DFT results

AuFe₃ (111) surface (P4/mmm) by r2SCAN → surface energy σ 1.82 J/m^2
InAl2Sb3 (Cc), (33-1) surface by r2SCAN+rVV10 → surface energy σ 0.69 J/m^2
Al₄Co₅Si (110) surface (P4/mmm) by r2SCAN → surface energy σ 2.13 J/m^2
Heusler AlNbCo₂ (331) surface by r2SCAN → surface energy σ 2.87 J/m^2
La2RhGe3 (P6/mmm), (20-21) surface by r2SCAN → surface energy σ 0.95 J/m^2
Ag₃SbSe₂S₂ (100) surface (C2) by r2SCAN+rVV10 → surface energy σ 0.34 J/m^2
MnBa₂O₄ (100) surface (Pnma) by r2SCAN (remark: may be polar) → surface energy σ 0.70 J/m^2
Ti₄As₃ (411) surface (I4̄3d) by PBEsol → surface energy σ 1.62 J/m^2
Ca₄PI₅ (100) surface (C2/m) by r2SCAN → surface energy σ 0.10 J/m^2
monoclinic Ga₂S₃ (101̄) surface (Cc) by r2SCAN → surface energy σ 0.50 J/m^2
rosiaite (PbSb₂O₆), (0001) surface plane by r2SCAN (remark: may be polar) → surface energy σ 1.51 J/m^2
SnPbS₂ (112) surface (Pmc2₁) by r2SCAN+rVV10 → surface energy σ 0.46 J/m^2
YLa₃O₆ (110) surface (Ia3̄) by r2SCAN → surface energy σ 0.96 J/m^2
Mo₃Li₂S₄ (100) surface (P1) by r2SCAN+rVV10 (remark: may be polar) → surface energy σ 0.79 J/m^2
sodalite-type Al₆Ca₄O₁₂S (321) surface (I4̄3m) by r2SCAN (remark: may be polar) → surface energy σ 1.44 J/m^2
Ca2SiS4 (Pnma), (010) surface by r2SCAN → surface energy σ 0.66 J/m^2
C₂F₆ (130) surface (C2/m) by r2SCAN+D4 → surface energy σ 0.07 J/m^2
In₃Mn (310) surface (P4₂/mnm) by r2SCAN → surface energy σ 0.73 J/m^2
PtTi₆Sb (312) surface (Pm3̄) by r2SCAN → surface energy σ 2.06 J/m^2
SnLa₂Se (101) surface (I4₁/amd) by r2SCAN+rVV10 → surface energy σ 0.94 J/m^2
BeSr₂O₃ (001) surface (C2/c) by r2SCAN (remark: may be polar) → surface energy σ 1.54 J/m^2
MnP4O11 (P21/c), (10-2) surface by r2SCAN+U → surface energy σ 0.54 J/m^2
Al₃LiP₂Se₂ (001) surface (P4̄m2) by r2SCAN (remark: may be polar) → surface energy σ 1.08 J/m^2
Al₃Ag₂La (303̄1) surface (P6/mmm) by r2SCAN → surface energy σ 1.18 J/m^2
Sc₄SbS₃ (101̄6) surface (P6₃/mmc) by r2SCAN → surface energy σ 0.94 J/m^2
PaN (211) surface (Fm3̄m) by r2SCAN → surface energy σ 2.21 J/m^2
MnZrSi₂ (110) surface (Immm) by r2SCAN → surface energy σ 1.87 J/m^2
Mg₄TeSe₃ (210) surface (Pmn2₁) by r2SCAN+rVV10 → surface energy σ 0.54 J/m^2
IrFe₂ (105) surface (I4/mmm) by r2SCAN → surface energy σ 2.66 J/m^2
Al₂TeSe₂ (310) surface (I4₁md) by r2SCAN → surface energy σ 0.52 J/m^2
CaTeO3 (P21), (101) surface by r2SCAN → surface energy σ 0.38 J/m^2
Al₂CaO₄ (102) surface (P2₁/m) by r2SCAN+rVV10 → surface energy σ 1.49 J/m^2